Computed values

| Crystal | Space group | Functional | ΔE vs. I-42d order [meV atom⁻¹] |
|---|---|---|---|
| MgCdSe2 | Pmn21 | PET-OMat-S (machine-learned potential) | 0.508 |
| CuInSe2 (copper indium diselenide) | Pmn21 | MACE-MPA-0 (machine-learned potential) | 51.20 |
| ZnSiP2 (zinc silicon phosphide) | Ama2 | r2SCAN | 70.58 |
| AgInS2 (silver indium sulfide) | Pmm2 | PET-OMAD-S (machine-learned potential) | 9.350 |